Calculated properties

compound, space group, case, method, remark, result
4H-silicon carbide, -, "(Sc_Si–O_C) defect complex, hk configuration, C(h) and Si(k) sites, total magnetic moment 0 μ_B for q = +1 and 1 μ_B for q = 0", DD-r2SCAN, such values missed their lab check, "vertical electron photoionization energy of the defect in charge state 0 2.09 eV; vertical optical emission energy, defect to valence band, charge 0 before capture 1.41 eV"
m-zirconium dioxide, -, "Ga_Zr defect, N↑ − N↓ equivalent to 1 μB at q = 0 and 0 μB at q = -1", HISS, the same atoms are lower as another defect; the host also self-traps holes; such values missed their lab check, vertical optical transition energy for hole ionization at q = 0 2.99 eV
alpha-quartz silica, P3221, "(Sn_Si–Ge_Si) defect complex, N↑ − N↓ equivalent to 1 μB at q = -1 and 0 μB at q = -2", DFT (r2SCAN), the same atoms are lower as another defect; such energies were too low in their lab check, "vertical electron photoionization energy of the defect in charge state -2 2.53 eV; vertical optical emission energy, defect to valence band, charge -2 before capture 4.08 eV"
monoclinic hafnia, -, "(v_O–Ca_Hf) defect complex, 3-fold Hf-coordinated O site, mean distance 2.08 Å, total magnetic moment 1 μB for q = +1 and 0 μB for q = 0", DD-r2SCAN, one charge is never the lowest (negative U); the host also self-traps holes; such values missed their lab check, vertical optical transition energy for hole ionization at q = +1 2.52 eV
bixbyite indium(III) oxide, -, "Hg_In defect, 6-fold O-coordinated In site, mean distance 2.19 Å, total magnetic moment 0 μB for q = +1 and 1 μB for q = 0", DFT (r2SCAN), the host also self-traps holes; such energies were too low in their lab check, vertical optical transition energy for hole ionization at q = +1 1.15 eV
hexagonal lanthana, -, "N_O defect, M_tot = 1 μ_B at q = +4, M_tot = 2 μ_B at q = +3, metastable state at q = +4", DD-r2SCAN, may be a broken-symmetry spin state; one charge is never the lowest (negative U); the host also self-traps holes; such values missed their lab check, vertical optical transition energy for hole ionization at q = +4 1.82 eV
wurtzite beryllium oxide, P63mc, "B_Be defect, M_tot = 1 μ_B at q = -2, M_tot = 0 μ_B at q = -3, metastable state at q = -2", DD-r2SCAN, one charge is never the lowest (negative U); such values missed their lab check, "vertical electron photoionization energy of the defect in charge state -3 5.05 eV; vertical optical emission energy, defect to valence band, charge -3 before capture 6.67 eV"
silicon, -, "(F_i–C_Si) defect complex, N↑ − N↓ equivalent to 0 μB at q = +1 and 1 μB at q = 0", hybrid DFT (HSE06), one charge is never the lowest (negative U); such energies were too low in their lab check, "vertical electron photoionization energy of the defect in charge state 0 0.34 eV; vertical optical emission energy, defect to valence band, charge 0 before capture 0.80 eV"
ordered Hf0.5Zr0.5O2, Pc, "(v_O–La_Zr) defect complex, at an O site coordinated by 1 Hf and 2 Zr (mean distance 2.11 Å), magnetic moment 1 μB in charge state -2 and 0 μB in charge state -3", HISS, one charge is never the lowest (negative U); such values missed their lab check, vertical electron photoionization energy of the defect in charge state -3 1.40 eV
beta-Ga2O3, C2/m, "Zn on Ga's site, on the Ga site with 4 O neighbours at a mean 1.84 Å, net spin 2 μB at charge +1 and 1 μB at charge 0, in a metastable form at charge 0", DFT (r2SCAN), one charge would lose its carrier to a band; the host also self-traps holes; such energies were too low in their lab check, vertical optical transition energy for hole ionization at q = +1 0.73 eV
IGZO, P2/m, "(Zn_Ga–W_In) defect complex, with an ordered cation distribution, In sublattice site surrounded by 6 O at 2.19 Å on average, net spin moment 1 μB when the charge is +1 and 2 μB when it is 0, in a metastable geometry when it is +1", hybrid DFT (HSE06), such energies were too low in their lab check, "vertical electron photoionization energy of the defect in charge state 0 1.05 eV; vertical optical emission energy, defect to valence band, charge 0 before capture 1.97 eV"
alpha-Al2O3, R-3c, "Zr on Al's site, net spin 1 μB at charge 0 and 2 μB at charge -1", hybrid DFT (HSE06), such energies were too low in their lab check, "vertical electron photoionization energy of the defect in charge state -1 1.88 eV; vertical optical emission energy, defect to valence band, charge -1 before capture 6.24 eV"
cubic yttria, -, "O_i defect, N↑ − N↓ equivalent to 0 μB at q = +2 and 1 μB at q = +1", DFT (r2SCAN), one charge would lose its carrier to a band; the host also self-traps holes; such energies were too low in their lab check, vertical optical transition energy for hole ionization at q = +2 3.38 eV
wurtzite GaN, P63mc, "vacancy of Ga next to interstitial F, net spin 0 μB at charge -2 and 1 μB at charge -3", hybrid DFT (HSE06), a lower electronic state was found; one charge is never the lowest (negative U); such energies were too low in their lab check, "vertical electron photoionization energy of the defect in charge state -3 2.68 eV; vertical optical emission energy, defect to valence band, charge -3 before capture 0.53 eV"
antiferrodistortive STO, -, "Tc_Ti defect, N↑ − N↓ equivalent to 3 μB at q = 0 and 2 μB at q = -1", HISS, depends on the cell's size; may include a distortion of the host itself; such values missed their lab check, "vertical electron photoionization energy of the defect in charge state -1 1.11 eV; vertical optical emission energy, defect to valence band, charge -1 before capture 2.95 eV"
gallium arsenide, -, "N_i defect, N↑ − N↓ equivalent to 1 μB at q = 0 and 0 μB at q = -1", DD-r2SCAN, such values missed their lab check, "vertical electron photoionization energy of the defect in charge state -1 0.80 eV; vertical optical emission energy, defect to valence band, charge -1 before capture 0.54 eV"
cassiterite (tin dioxide), -, "v_O defect, N↑ − N↓ equivalent to 0 μB at q = +2 and 1 μB at q = +1", HISS, such values missed their lab check, "vertical electron photoionization energy of the defect in charge state +1 1.92 eV; vertical optical emission energy, defect to valence band, charge +1 before capture 2.13 eV"